DFT results

r2SCAN meta-GGA run on LaAg2 (Cmcm, #63) finished: E_f = -0.23 eV per atom
r2SCAN meta-GGA run on Tm2Ni21B6 (Fm-3m, #225) finished: Tm 5d PDOS per atom integrated over occupied states = 2.5, centre of gravity of the occupied Tm 5d states with respect to the Fermi energy = -3.12 eV, Ni 3d PDOS per atom integrated over occupied states = 8.8, centre of gravity of the occupied Ni 3d states with respect to the Fermi energy = -2.10 eV, B 2p PDOS per atom integrated over occupied states = 2.8, centre of gravity of the occupied B 2p states with respect to the Fermi energy = -4.75 eV
r2SCAN+rVV10 run on K2CeBiSe4 (P2/m, #10) finished: mean atomic volume = 30.5 Å³ per atom
r2SCAN meta-GGA run on Ti2Al (Cmcm, #63) finished: plasma frequency = 2.05 eV, rms band velocity at the Fermi level = 2.14 ×10⁵ m/s, bulk resistivity × electron mean free path = 27.5 ×10⁻¹⁶ Ω m², lowest free-carrier plasma energy = 1.79 eV, largest intraband plasma frequency = 2.35 eV, ρ0λ along the best axis = 22.1 ×10⁻¹⁶ Ω m²
r2SCAN meta-GGA run on MgZn2Al6 (C2/m, #12) finished: rigidity modulus = 30.5 GPa, Young's modulus E = 81.4 GPa, Poisson's ratio σ = 0.33, density = 3.60 g cm⁻³, K = 81.0 GPa, universal anisotropy factor AU = 0.20
r2SCAN+U run on NaVSi2O6 pyroxene finished: mean Na Bader volume = 7.8 Å³, mean V Bader volume = 8.0 Å³, mean Si Bader volume = 2.8 Å³, mean O Bader volume = 14.3 Å³
r2SCAN+rVV10 run on AgGaSe2 (Pmn2_1, #31) finished: shortest Ga–Se bond length = 2.30 Å, shortest Ag–Se bond length = 2.60 Å
r2SCAN+rVV10 run on BaYMnSe4 (P-1) finished: shortest Mn–Se bond length = 2.42 Å, shortest Y–Se bond length = 2.89 Å, shortest Ba–Se bond length = 3.19 Å
r2SCAN meta-GGA run on Zr2TiAs2 (P4/mbm, #127) finished: ε′(633 nm) = 3.7, absorptive part ε2 of the complex permittivity for 633 nm light = 16
r2SCAN meta-GGA run on Ti5MoBi2 (I4/mmm, #139) finished: imaginary dielectric function ε2 (interband only) at 3 eV = 21, imaginary dielectric function ε2 (interband only) at 5 eV = 11
HSE06 hybrid DFT run on Bi2O2(SeO4) (Ccce, #68) finished: calculated Eg^dir = 3.55 eV, calculated Eg^SOC = 3.00 eV, calculated minimum direct band gap with spin-orbit coupling = 3.02 eV
r2SCAN+rVV10 run on C8H2CrN2O5 (C2/c, #15) finished: N 2p PDOS per atom integrated over occupied states = 3.3, centre of gravity of the occupied N 2p states with respect to the top of the valence band = -5.14 eV, H 1s PDOS per atom integrated over occupied states = 0.6, centre of gravity of the occupied H 1s states with respect to the top of the valence band = -6.51 eV